compound; space group; system; theory; remark; result
Ba2FeTaO6; P4/mmm, No. 123; -; HSE; not the ground state; "near-Fermi-level density of states (DOS, window half-width ≈ 0.4 eV) 0.002 states/eV per atom; maximum site-projected spin moment 4.177 μ_B"
RuIr; Cm, No. 8; -; BEEF-vdW; -; near-Fermi-level density of states (DOS, window half-width ≈ 0.4 eV) 0.982 states/eV per atom
Pt4PdS8; R-3m, No. 166; neutral sulfur-site vacancy (V_S) (3-fold site), 26-atom supercell; LDA; -; near-Fermi-level density of states (DOS, window half-width ≈ 0.4 eV) 0.343 states/eV per atom
HfTaSSe3; P3m1, No. 156; neutral interstitial sulfur (S_i), 24-atom supercell; r²SCAN+D3(BJ); doubtful: the average over energy may be far from the value at the Fermi level itself, and can even change the other way; near-Fermi-level density of states (DOS, window half-width ≈ 0.4 eV) 0.222 states/eV per atom
MgCu5; P6/mmm, No. 191; -; r²SCAN; -; near-Fermi-level density of states (DOS, window half-width ≈ 0.4 eV) 0.319 states/eV per atom
Mg2PtH4; Fmmm, No. 69; -; HSE; -; near-Fermi-level density of states (DOS, window half-width ≈ 0.4 eV) 0.074 states/eV per atom
Y3Zn2Al3; Cmcm; neutral Y interstitial, 48-atom cell; r²SCAN; -; near-Fermi-level density of states (DOS, window half-width ≈ 0.4 eV) 0.598 states/eV per atom
RuH; Fm-3m; Fe substituting for Ru, 1 in 16; LDA; -; "near-Fermi-level density of states (DOS, window half-width ≈ 0.4 eV) 0.618 states/eV per atom; spin polarization P close to the Fermi level 1.50 %; total magnetization of the cell 2.05 μ_B; maximum site-projected spin moment 1.946 μ_B"